First-principles data

formula, space group, system, functional, remark, result, expt.
tetragonal TiGeO₄, I4̄m2, "(100)-oriented surface, 9.3 Å thin film", DFT-PBEsol, -, ionization energy 6.99 eV, -
cubic K₃CrH₆, Fm3̄m, -, DFT-HSE06, -, max. atomic spin moment ms 2.394 μB, -
YSc2Hf3N6, C2/m, "neutral Hf-on-Sc antisite, 36-atom cell", DFT-PBEsol, doubtful, average DOS within approximately ±0.4 eV of the Fermi level 0.211 states/eV per atom, -
orthorhombic AgSbS₂, Pnma, "(100)-oriented surface, 6.2 Å thin film", optPBE-vdW, -, ionization energy 5.63 eV, -
spinel ZnGa₂O₄, -, "Ca atom occupying a Zn lattice site, 1 out of 8", DFT-HSE06, -, calculated widest DOS gap near the Fermi level EF 4.390 eV; calculated gap between the highest occupied and lowest unoccupied levels 4.390 eV, -
orthorhombic ZrNiSi, Imm2, "(100)-oriented surface, 7.8 Å thin film", MS1, -, workfunction 4.16 eV, -
CaCuZnAl, R3m, -, r²SCAN+D3(BJ), -, calculated band gap 0.00 eV, -
monoclinic Y₂OS₂, P2₁/c, "(001)-oriented surface, 10.1 Å thin film", HSE03, doubtful: it includes the strain energy of another functional's geometry, E_surf 0.79 J m⁻², -
cubic GdPd₂In, Fm3̄m, -, DFT-HSE06, doubtful: it includes the strain energy of another functional's geometry, formation energy per atom -0.92 eV per atom, -
NiAu2, I4/mmm, "Ag substituting for Au, 1 in 18", DFT-r2SCAN, -, average DOS within approximately ±0.4 eV of the Fermi level 1.136 states/eV per atom, -
tetragonal GeO₂, -, -, vdW-DF, -, calculated widest DOS gap near the Fermi level EF 1.644 eV; calculated gap between the highest occupied and lowest unoccupied levels 1.644 eV, band gap 4.68 eV (rutile)
trigonal ZrNbCAs, P3̄m1, "(112̄0)-oriented surface, 6.7 Å thin film", BEEF-vdW, -, average DOS within approximately ±0.2 eV of the Fermi level 0.435 states/eV per atom, -
tetragonal Rh₃CoGa₄, P4/mmm, "(110)-oriented surface, 4.2 Å thin film", DFT-HSE06, -, total magnetic moment per atom 0.16 μ_B/atom, -
HfAuAg, I4mm, "neutral Ag vacancy, 27-atom cell, from the pure elements", DFT-HSE06, doubtful: it includes the strain energy of another functional's geometry, E_form 0.94 eV, -
tetragonal TaWMo₂, P4/mmm, "neutral antisite W on the Mo sublattice, cell size N_atoms = 32", DFT-r2SCAN, -, average DOS within approximately ±0.4 eV of the Fermi level 0.443 states/eV per atom, -
cubic Rh₆Al₂B, Fm3̄m, -, DFT-PBEsol, without LO-TO splitting, highest phonon wavenumber at q = 0 (without LO–TO splitting) 697 cm-1, -